DFT results

amorphous mixed oxide of indium, gallium and zinc in the atomic proportions 2:1:3, Zn atom (with a share of the trapped electrons; neighbours O at 1.92, 2.03 and 2.11 Å; nearest metal In at 2.49 Å; 4.28 Å from the defect) at interstitial H (charge -1; as a hydroxyl; nearest metals In at 2.3 Å, In at 2.5 Å, Zn at 2.5 Å, Zn at 2.6 Å and Zn at 2.7 Å) / HSE06 on r²SCAN geometries (remark: such values missed their lab check; a learned potential made the glass; metals trap two of the electrons, and in HSE06 such forms are almost never as stable as charge +1) / ⁶⁷Zn quadrupole coupling constant (C_Q) -27.1 MHz / asymmetry parameter of the nuclear quadrupole interaction 0.43
amorphous In-Zn oxide (In:Zn = 1:1), Zn atom (bonded to 5 O; to 4 O without the defect; 3.34 Å from the defect) at an O vacancy (charge +2; the missing O was bonded to 2 In and 2 Zn; nearest metals In at 2.1 Å, In at 2.2 Å, Zn at 2.4 Å, Zn at 2.7 Å and Zn at 3.3 Å) / HSE06 on r²SCAN geometries (remark: such values missed their lab check; a learned potential made the glass) / ⁶⁷Zn quadrupole coupling constant (C_Q) 16.3 MHz